{"compound": "strontiofluorite (SrF2)", "system": "-1% biaxial strain in the (110) plane", "method": "GGA-PBEsol", "calculated smallest direct gap [eV]": 6.972}
{"compound": "trigonal ZrHfSe4", "space_group": "P-3m1, trigonal", "method": "PBE+D3(BJ)", "energy of formation [eV/atom]": -1.34}
{"compound": "monoclinic CsRbBi2F8", "space_group": "P2/m, monoclinic", "system": "-1% biaxial strain in the (010) plane", "method": "GGA-PBEsol", "energy relative to the unstrained cell [meV/atom]": 0.897, "mean in-plane stress, positive in tension [GPa]": -0.740}
{"compound": "trigonal GaAlNP", "space_group": "P3m1, trigonal", "system": "-3% biaxial strain in the (0001) plane", "method": "LDA", "lowest optical phonon at the zone centre (negative if imaginary) [cm⁻¹]": 63.52}
{"compound": "rhombohedral InGa3AlP5", "space_group": "R3m, rhombohedral", "method": "GFN1-xTB (tight binding)", "lowest optical phonon at the zone centre (negative if imaginary) [cm⁻¹]": 41.46}
{"compound": "monoclinic SnSiO4", "space_group": "P21, monoclinic", "system": "+0.75% shear strain between [001] and [010]", "method": "HSE", "calculated smallest direct gap [eV]": 5.001}
{"compound": "cubic GeSi7", "space_group": "P-43m, cubic", "system": "-2.25% biaxial strain in the (001) plane", "method": "GGA-PBEsol", "remark": "doubtful: the gap is so narrow that the bands may be crossed or inverted", "calculated band gap [eV]": 0.10}
{"compound": "Sc4AlN5", "space_group": "R-3m", "method": "PET-OMAD-S (machine-learned potential)", "elastic constant C44 [GPa]": 144.8, "Poisson's ratio (Hill average)": 0.203, "longitudinal speed of sound in a polycrystal [km/s]": 9.757, "transverse speed of sound in a polycrystal [km/s]": 5.957, "elastic Debye temperature [K]": 892.7}
{"compound": "hexagonal In2SeS", "space_group": "P-6m2, hexagonal", "method": "PBE+D3(BJ)", "lattice constant a [Å]": 3.956, "lattice constant c [Å]": 16.48, "density [g/cm³]": 5.067, "mean distance to the nearest neighbour [Å]": 2.597}
{"compound": "trigonal Mo3ReS4Se4", "space_group": "P3m1, trigonal", "system": "+2% biaxial strain in the (0001) plane, other dimensions held", "method": "PBE+D3(BJ)", "energy relative to the unstrained cell [meV/atom]": 8.470, "mean in-plane stress, positive in tension [GPa]": 3.712}
{"compound": "tetragonal ZrSiTe", "space_group": "P4/nmm, tetragonal", "system": "+1% biaxial strain in the (100) plane", "method": "PBE+D3(BJ)", "energy relative to the unstrained cell [meV/atom]": 2.155, "mean in-plane stress, positive in tension [GPa]": 1.675}
{"compound": "GeBi2Te4", "system": "isolated sheet, +1.5% biaxial strain in its plane", "method": "GGA-PBE", "mean distance to the nearest neighbour [Å]": 3.056, "height between the outermost atoms [Å]": 11.19, "shortest distance from Te to its first shell of neighbours [Å]": 2.882, "longest distance from Te to its first shell of neighbours [Å]": 3.366}
{"compound": "InAl3O6", "space_group": "R-3", "method": "r2SCAN0", "calculated band gap [eV]": 6.82}
{"compound": "triclinic In2Ga4ScAlO12", "space_group": "P1, triclinic", "method": "MACE-MPA-0 (machine-learned potential)", "remark": "doubtful: it relaxed to a cell whose proportions differ from the given one's by over 8%", "volume [Å³/atom]": 11.9}
{"compound": "TaSiCSn", "space_group": "Pmm2", "system": "-1.6% biaxial strain in the (001) plane", "method": "GGA-PBE", "density of states within about 0.2 eV of the Fermi level [states/eV per atom]": 0.480, "mean Fermi velocity [10⁵ m/s]": 4.273, "mean in-plane stress, positive in tension [GPa]": -3.765}
{"compound": "Sr2RuNbO6", "space_group": "I4/m", "system": "-1.5% biaxial strain in the (001) plane", "method": "rSCAN", "net moment [μB/atom]": 0.10}
{"compound": "rhombohedral MgPtAs2", "space_group": "R3m, rhombohedral", "method": "PET-OMat-S (machine-learned potential)", "lowest optical phonon at the zone centre (negative if imaginary) [cm⁻¹]": 25.98}
{"compound": "trigonal GaAlN2", "space_group": "P3m1, trigonal", "method": "PBE+D3(BJ)", "hole mass (harmonic mean over directions) [m_e]": 0.627}
{"compound": "bcc Ta", "observed": "plasma energy 6.2 eV", "method": "GGA-PBE", "density of states within about 0.2 eV of the Fermi level [states/eV per atom]": 1.348, "mean Fermi velocity [10⁵ m/s]": 5.879, "Drude plasma energy (mean over directions) [eV]": 8.730, "resistivity times mean free path, ρλ (mean over directions) [10⁻¹⁶ Ω m²]": 4.284}
{"compound": "CdZn2O3", "space_group": "Cm", "system": "-1.5% uniaxial strain along [100]", "method": "HSE06@PBE", "calculated band gap [eV]": 1.79}
{"compound": "hcp Ti", "system": "at 8 GPa", "method": "GGA-PBEsol", "change in volume [%]": -5.886}
{"compound": "rhombohedral Fe4SbP10", "space_group": "R3m, rhombohedral", "method": "GGA-PBE", "net moment [μB/atom]": 0.51}
{"compound": "3C-SiC", "space_group": "F-43m, cubic", "system": "-1% biaxial strain in the (111) plane", "method": "CHGNet 0.3.0 (machine-learned potential)", "energy relative to the unstrained cell [meV/atom]": 1.966, "mean in-plane stress, positive in tension [GPa]": -3.114}
{"compound": "hexagonal TiNbN2", "space_group": "P-6m2, hexagonal", "system": "at 4 GPa", "method": "PET-OMAD-S (machine-learned potential)", "lowest optical phonon at the zone centre (negative if imaginary) [cm⁻¹]": 206.6}